Computed values

According to HSE06-D3(BJ)//r2SCAN+rVV10, the reaction O-H* + MoOF4 → O-MoOF3* + HF at a full inhibitor layer of (dimethylamino)trimethylsilane (bound by SiMe3(NMe2) + H* → SiC3H9* + C2H7N; 2.8 per nm²) on a-SiO2 (4.1 OH/nm²) (1.45 nm² periodic slab model) (remark: not checked against measurements; an unconfirmed saddle; one patch of a glass that a learned potential made; the slab has a lower form) has a transition-state energy relative to the separated reactants of 1.17 eV, a reaction barrier from the adsorbed state of 1.71 eV and a transition-state energy difference between the inhibited and uninhibited surfaces (inhibited − uninhibited, each at its best site) of 1.68 eV.
According to rev-vdW-DF2//r2SCAN+rVV10, the reaction Mo(NMe2)4 → Mo(NMe2)3* + NMe2* (Mo(NMe2)4 = tetrakis(dimethylamido)molybdenum) at a full inhibitor layer of acetylacetone (enol) (bound by Hacac → C5H7O2* + ½ H2; 3.3 per nm²), less one molecule per cell, on Mo(110) (clean surface) (1.54 nm² periodic slab model) (remark: not checked against measurements; a structure isn't fully relaxed; from a constrained structure, not a true saddle) has a transition-state energy relative to the separated reactants of 1.04 eV, a reaction barrier from the adsorbed state of 1.87 eV and a transition-state energy difference between the inhibited and uninhibited surfaces (inhibited − uninhibited, each at its best site) of 4.89 eV.